First-principles data

With HSE06 on r2SCAN+rVV10 geometries, we obtain for AlN:Ca,Sn (25 and 25 cat%, respectively), layered hexagonal structure with the layers fixed flat (σ = 0, single SQS configuration, Al24Ca12Sn12N48) (remark: this method missed its lab check) a theoretical band gap E_g (counting any defect levels) of 1.5 eV.

With HSE06 on r2SCAN+rVV10 geometries, we obtain for an antiparallel bilayer of WGe2N4 in AbBcBbA CbBaBbC stacking (sites lettered from the bottom, anions in capitals) (remark: not checked against measurements) a theoretical band gap E_g of 1.7 eV.

With HSE06 on r2SCAN+rVV10 geometries, we obtain for a 6-layer WS2 stack with AbA CaC AbA BcB AbA BcB stacking (stacking written from the bottom layer up, anion sites capitalized) (remark: not checked against measurements) a theoretical band gap E_g of 1.6 eV.

With HSE06 on r2SCAN+rVV10 geometries, we obtain for polar orthorhombic (Pca21) Hf0.25Zr0.75O2 with Ge on 3.12% of the cation sites (stress-free, one quasi-random Zr24Hf7GeO64 cell, uniform polarization reversal with the polar and spacer layers swapping roles) (remark: another path to the same state is lower) a theoretical band gap E_g (at the transition state) of 5.8 eV.

With HSE06 on r2SCAN+rVV10 geometries, we obtain for polar orthorhombic (Pca21) ZrO2 with Be on 3.12% of the cation sites and compensating vacancies on 1.56% of the O sites ((001)-oriented film at 0% epitaxial strain, biaxial, one Zr31BeO63 special quasirandom structure, uniform switching through the Pbcm phase, oxygen ions passing through the cation planes) a theoretical band gap E_g (at the transition state) of 4.6 eV.

Calculations on w-ZnO with 8.33% Sc and 4.17% compensating vacancies on the cation sublattice (σ = 0, single SQS configuration, Zn42Sc4O48) with r2SCAN+rVV10 (remark: the same calculation in HSE06 missed its lab check) yield a theoretical band gap E_g (counting any defect levels) of 1.6 eV.

With HSE06 on r2SCAN+rVV10 geometries, we obtain for (Si, Ce):Hf0.5Zr0.5O2, antipolar orthorhombic Pbca, Si/(all cations) = 6.25%, Ce/(all cations) = 6.25% (σ = 0, single SQS configuration, Hf14Zr14Si2Ce2O64) (remark: not checked against measurements) a theoretical band gap E_g (counting any defect levels) of 3.8 eV.

Calculations on polar orthorhombic (Pca21) ZrO2 with N on 3.12% of the anion sites and Cl on 3.12% of the anion sites (stress-free, Zr32O60N2Cl2 cell, uniform polarization reversal with oxygen crossing the cation planes, through Pbcm) with HSE06 on r2SCAN+rVV10 geometries yield a theoretical band gap E_g (at the transition state) of 4.9 eV.

Calculations on Bi-doped anatase TiO2 with 1 Bi on the Ti sublattice and 1 H at interstitial sites per 16 f.u. (most stable configuration found, stress-free, Pm symmetry) with HSE06 on r2SCAN+rVV10 geometries (remark: not checked against measurements) yield a theoretical band gap E_g of 2.5 eV.

With HSE06 on r2SCAN+rVV10 geometries, we obtain for o-Hf0.5Zr0.5O2 (Pca2₁, polar) (epitaxially strained to the (011) plane of the polar phase at +1% biaxial strain, in its own lowest-energy orientation, single Hf16Zr16O64 SQS) (remark: not checked against measurements) a theoretical band gap E_g of 5.7 eV.

With r²SCAN, we obtain for wurtzite ZnO alloyed with Na and Al at 25% and 25% of the cation sites, respectively (σ = 0, single SQS configuration, Zn24Na12Al12O48) (remark: the same calculation in HSE06 missed its lab check) a theoretical band gap E_g (counting any defect levels) of 1.1 eV.

With r²SCAN, we obtain for zinc-blende-type GaN alloyed with Mg and Mo at cation fractions of 25% and 8.33%, respectively (σ = 0, single SQS configuration, Ga32Mg12Mo4N48) (remark: the same calculation in HSE06 missed its lab check) a theoretical band gap E_g (counting any defect levels) of 0.9 eV.

Calculations on Ba:Hf0.5Zr0.5O2 in the antipolar Pbca phase, 3.12 cation% Ba, with compensating V_O on 1.56% of O sites (epitaxially strained to the (111) plane of the polar phase at -1% biaxial strain, in its own lowest-energy orientation, single Zr16Hf15BaO63 SQS) with PBEsol (remark: not checked against measurements) yield a theoretical band gap E_g (counting any defect levels) of 3.9 eV.

Calculations on polar orthorhombic (Pca21) ZrO2 with N on 1.56% of the anion sites and Cl on 1.56% of the anion sites (stress-free, Zr32O62NCl cell, lowest unconstrained path found for polarization reversal in 32 formula units) with HSE06 on r2SCAN+rVV10 geometries yield a theoretical band gap E_g (at the transition state) of 5.3 eV.

Calculations on antipolar orthorhombic (Pbca) HfO2 with Ba on 6.25% of the cation sites and Ta on 12.5% of the cation sites (stress-free, one quasi-random Hf26Ta4Ba2O64 cell) with HSE06 on r2SCAN+rVV10 geometries (remark: not checked against measurements) yield a theoretical band gap E_g (counting any defect levels) of 4.4 eV.

Calculations on rock salt-type ZnO:Na,Y (16.7% Na, 16.7% Y, relative to all cations) (σ = 0, single SQS configuration, Zn32Na8Y8O48) with r2SCAN+rVV10 (remark: the same calculation in HSE06 missed its lab check) yield a theoretical band gap E_g (counting any defect levels) of 2.3 eV.

With HSE06 on r2SCAN+rVV10 geometries, we obtain for Ce-alloyed polar Pca2₁ HfO2 with Ce on 12.5% of cation sites (epitaxially strained to the (001) plane of the polar phase at 0% biaxial strain, in its own lowest-energy orientation, single Hf28Ce4O64 SQS) (remark: not checked against measurements) a theoretical band gap E_g (counting any defect levels) of 3.9 eV.

With HSE06 on r2SCAN+rVV10 geometries, we obtain for ZrO2:(Ba,W) in the polar Pca2₁ phase, on 3.12% and 3.12% of cation sites respectively (σ = 0, single SQS configuration, Zr30BaWO64) (remark: not checked against measurements) a theoretical band gap E_g (counting any defect levels) of 3.8 eV.

Calculations on Hf0.5Zr0.5O2:(Y,P) in the polar Pca2₁ phase, on 3.12% and 3.12% of cation sites respectively (fully relaxed, one Hf15Zr15YPO64 SQS, uniform shift-across (SA) switching path through Pbcm, O passing through the cation planes) with HSE06 on r2SCAN+rVV10 geometries yield a theoretical band gap E_g (at the transition state) of 5.2 eV.

With HSE06 on r2SCAN+rVV10 geometries, we obtain for Ce-alloyed polar Pca2₁ ZrO2 with Ce on 6.25% of cation sites ((001)-oriented film at +2% epitaxial strain, biaxial, one Zr30Ce2O64 special quasirandom structure, uniform switching through the Pbcm phase, oxygen ions passing through the cation planes) a theoretical band gap E_g (at the transition state) of 3.6 eV.

With PBEsol, we obtain for monoclinic (P21/c) Hf0.5Zr0.5O2 with Y on 6.25% of cation sites and Cl on 3.12% of anion sites (σ = 0, single SQS configuration, Hf15Zr15Y2O62Cl2) (remark: not checked against measurements) a theoretical band gap E_g (counting any defect levels) of 3.7 eV.

With LDA, we obtain for Gd/F co-substituted tetragonal HfO2 of space group P42/nmc, with Gd on 12.5% of cation sites and F on 6.25% of anion sites (σ = 0, single SQS configuration, Hf28Gd4O60F4) (remark: not checked against measurements; the tetragonal cell is distorted, and is tetragonal only on average; 4f levels left out) a theoretical band gap E_g (counting any defect levels) of 4.4 eV.